Simulation summary

Within HSE06 on r2SCAN geometries, an O atom (neighbours Ga at 1.86 Å (which has 4 O), Zn at 2.06 Å (5 O), Zn at 2.13 Å (4 O), Zn at 2.15 Å (4 O); 2.4 Å from the defect) at interstitial H (charge 0; as H on metal; nearest metals Zn at 1.7 Å, Zn at 1.7 Å, Zn at 2.6 Å, Zn at 2.7 Å and Zn at 3.0 Å) in a-InGaZnO<sub>4</sub> cooled at a rate of 270 × 10¹² K/s (remark: a learned potential made the glass; this form is never the stable one in HSE06) is found to have an isotropic ¹⁷O hyperfine coupling of -36.2 MHz, a principal ¹⁷O hyperfine value (smallest in size) of -21.9 MHz, a principal ¹⁷O hyperfine value (middle in size) of -22.0 MHz and a principal ¹⁷O hyperfine value (largest in size) of -64.8 MHz. Within rev-vdW-DF2//r2SCAN+rVV10, the reaction O-H* + Ge2H6 → O-GeH2(GeH3)* + H2 on amorphous SiO2 with 4.1 OH per nm² (1.45 nm² cell) (remark: not checked against measurements; one patch of a glass that a learned potential made; the slab has a lower form) is found to have a reaction energy (from the separated reactants to the adsorbed products) of -0.41 eV, a reaction energy (from the separated reactants to the separated products) of -0.40 eV and a desorption energy of the gaseous product of 0.01 eV. N<sub>2</sub>H<sub>4</sub>* decomposition to 2 NH<sub>2</sub>* on the (110) surface of molybdenum already carrying 1.7 cyclopentadienyl (Cp) groups per square nanometer (A = 1.75 nm²) was studied in rev-vdW-DF2 (remark: this method missed its lab check on clean surfaces' barriers), where its activation barrier from the adsorbed reactant equals 0.23 eV and its reverse activation barrier from the separately adsorbed products equals 3.01 eV. A Ga atom (neighbours O at 1.85, 1.87, 1.89, 2.00 and 2.17 Å; nearest metal Ga at 2.92 Å; 4.64 Å from the defect) at an O vacancy (charge +1; the missing O was bonded to 1 In, 2 Ga and 1 Zn; nearest metals Ga at 1.8 Å, In at 2.3 Å, Zn at 2.7 Å, Ga at 2.8 Å and Zn at 3.2 Å) in amorphous In-Ga-Zn-O (In:Ga:Zn = 1:4:1) was studied in HSE06 on r2SCAN geometries (remark: not checked against measurements; a learned potential made the glass; this method's Ga and In couplings were 30 to 70% too small in two measured radicals; the isotropic part lacks core polarization; this form is never the stable one in HSE06), where its isotropic ⁶⁹Ga hyperfine coupling equals 131 MHz, its principal ⁶⁹Ga hyperfine value (smallest in size) equals 127 MHz, its principal ⁶⁹Ga hyperfine value (middle in size) equals 127 MHz and its principal ⁶⁹Ga hyperfine value (largest in size) equals 138 MHz. an unsupported c-HfO<sub>2</sub>(111) film (P-43m, 5 cation layers) (at -6% biaxial strain, bare, held to its symmetry) was studied in r2SCAN+rVV10 (remark: not checked against measurements; keeps its phase only while its symmetry is held), where its mean bond length of O bound to 3 cations (at the polarization's positive face) equals 2.12 Å, its mean Bader charge of O bound to 3 cations (at the polarization's positive face) equals -1.32 e, its mean bond length of O bound to 4 cations (at the polarization's positive face) equals 2.15 Å and its mean Bader charge of O bound to 4 cations (at the polarization's positive face) equals -1.34 e. Within r2SCAN+rVV10 on rescaled rev-vdW-DF2 geometries, P substituting for one Ru atom 3.9 Å beneath the stepped Ru(10-15) surface (remark: the same calculation in rev-vdW-DF2 missed its lab check on pure metals) is found to have a substitution energy (P taken from gaseous PH3 minus 3/2 H2, Ru returned to solid Ru) of 0.36 eV. Within PBEsol on r2SCAN+rVV10 geometries, free-standing Al<sub>2</sub>O<sub>3</sub>(001) (θ parent phase, C2/m, thickness of 6 cation layers) (indices based on a 11.8 × 2.9 × 5.6 Å unit cell, bare surfaces) (remark: not checked against measurements; it may have no barrier to the lower form; only metastable) is found to have a surface energy (mean of both faces) of 2.4 J/m2, an energy relative to the bulk α (corundum, R-3c) phase of 512.9 meV per cation and a magnitude of the difference between its faces' vacuum levels of 0.00 eV. The reaction N-[C4H8O]* + Hf(NMe2)4 → N-Hf(NMe2)3* + [C4H8O]NMe2* (Hf(NMe2)4 = tetrakis(dimethylamido)hafnium) at a full inhibitor layer of butanal (bound by butanal → C4H8O*; 0.9 per nm²) on amorphous Si<sub>3</sub>N<sub>4</sub>, surface groups: 4.3 NH<sub>2</sub>/nm² + 4.3 NH/nm² (A = 1.16 nm², P = 10 Pa) was studied in transition-state theory on rev-vdW-DF2//r2SCAN+rVV10 (remark: not checked against measurements; its edge-sharing tetrahedra may be unusually reactive; one patch of a glass that a learned potential made; the product can fall back, so it assumes a further step that takes 1 s; the slab has a lower form; with estimated vibrations), where its log10 of the net rate per site in s⁻¹, ignoring competing reactions (150 °C) equals -24.0, its log10 of the net rate per site in s⁻¹, ignoring competing reactions (250 °C) equals -20.9 and its log10 of the net rate per site in s⁻¹, ignoring competing reactions (350 °C) equals -20.0. The initial uptake of (1,3-cyclohexadiene)(p-cymene)ruthenium with no inhibitor on H-passivated Si(100)-2×1 surface (one H per dimer atom) relative to amorphous SiO<sub>2</sub> with 4.1 OH groups per nm² (precursor partial pressure 10 Pa) was studied in transition-state theory on rev-vdW-DF2//r2SCAN+rVV10 (no better than guessing on published processes) (remark: this method missed its lab check on sticking probabilities; first steps on ideal surfaces, not a film's selectivity; one patch of a glass that a learned potential made; the limits are for a further step that takes 1 s or no time; the slab has a lower form; this approach missed its lab check on selectivity; uptake on H-terminated Si is rough; uptake on SiO2 may be too low), where its lower limit of log10 of the uptake rate on H-terminated Si over that on SiO2 (150 °C) equals -11.0, its lower limit of log10 of the uptake rate on H-terminated Si over that on SiO2 (250 °C) equals -8.8, its lower limit of log10 of the uptake rate on H-terminated Si over that on SiO2 (350 °C) equals -7.1, its upper limit of log10 of the uptake rate on H-terminated Si over that on SiO2 (150 °C) equals 0.6, its upper limit of log10 of the uptake rate on H-terminated Si over that on SiO2 (250 °C) equals 3.3 and its upper limit of log10 of the uptake rate on H-terminated Si over that on SiO2 (350 °C) equals 4.4. the reaction Me-amd* → CH3NC(CH3)NCH2* + H* on Co/Si-terminated CoSi(100) (Me-amd: N,N'-dimethylacetamidinate) was studied in harmonic transition-state theory on r2SCAN+rVV10//rev-vdW-DF2 (remark: the same calculation in rev-vdW-DF2 missed its lab check on barriers; the slab's lower magnetic state isn't used), where its log10 of the forward rate constant in s⁻¹ (200 °C) equals 6.6, its log10 of the forward rate constant in s⁻¹ (300 °C) equals 7.6, its log10 of the forward rate constant in s⁻¹ (400 °C) equals 8.4 and its log10 of the backward rate constant in s⁻¹ (300 °C, per site at unit coverages) equals 10.5. Within harmonic transition-state theory on optB88-vdW//rev-vdW-DF2, the reaction SiFI* → SiF* + I* on Si-terminated tetragonal MoSi2(112) (remark: the same calculation in rev-vdW-DF2 missed its lab check on barriers) is found to have a log10 of the forward rate constant in s⁻¹ (200 °C) of 11.5, a log10 of the forward rate constant in s⁻¹ (300 °C) of 11.7 and a log10 of the forward rate constant in s⁻¹ (400 °C) of 11.8. Within LDA, monoclinic P21/c HfO<sub>2</sub> with 3.12% cation-site Sr doping and 1.56% of O sites vacant for charge compensation (lattice-matched to the polar phase's (111) plane under +1% biaxial strain, own minimum-energy orientation, cation disorder from a single Hf<sub>31</sub>SrO<sub>63</sub> SQS) (remark: not checked against measurements) is found to have an energy relative to the polar Pca21 film of 28.5 meV per formula unit.